## Sc2WN2O2 (P-6m2)
LAK results
calculated E_gap: 0.00 eV

## Ru5W2Ta3 (P2/m, No. 10), -2% biaxial strain in the (001) plane
MACE-MPA-0 (machine-learned potential) results
elastic strain energy: 18.45 meV per atom
average in-plane normal stress (+ tensile, − compressive): -9.537 GPa

## CuAu-ordered Ga0.5In0.5Sb (P-4m2, No. 115)
PBE+D3 results
volume per atom: 32.9 Å³ per atom

## MnGeO3 (R3c, No. 161)
PET-OMat-S (machine-learned potential) results
remark: not the ground state; without LO-TO splitting
highest Γ-point phonon frequency: 682 cm-1

## Ag3Pt (Pm-3m, No. 221)
rev-vdW-DF2 results
bulk modulus: 131 GPa

## Pt2PdNiGe4 (Pm)
PBEsol results
DOS near E_F (about ±0.2 eV): 0.313 states/eV per atom

## stannite-type SnCdCu2Te4, +2.4% biaxial strain in the (001) plane
PBEsol results
a-axis length: 6.339 Å
c-axis lattice parameter: 11.87 Å
mass per unit volume: 6.048 g/cm^3
mean nearest-neighbor separation: 2.633 Å
shortest bond length from Cd to its first coordination sphere: 2.826 Å
maximum distance from Cd to its first-shell neighbors: 2.826 Å
experimental value: unstrained SnCdCu2Te4 (stannite, I-42m): density = 6.127 g/cm³ (300 K, X-ray); unstrained SnCdCu2Te4 (tetragonal, I-42m): a = 6.198, c = 12.256 Å

## GaBPAs (P3m1, No. 156)
PBEsol results
calculated E_gap: 0.00 eV

## HfGeO4 (R-3m, No. 166), on the lattice of HfTiO4
revTPSS results
calculated E_gap: 1.52 eV

## ordered In0.5Ga0.5S (P-6m2, No. 187)
PET-OMat-S+D3(BJ) (machine-learned potential) results
volume per atom: 23.8 Å³ per atom

## ordered CdS0.5Se0.5 (R3m, No. 160)
optB88-vdW results
calculated E_gap: 0.40 eV

## Li8ZrO6 (R-3), at 9 GPa
PBEsol+U results
volume per atom: 8.3 Å³ per atom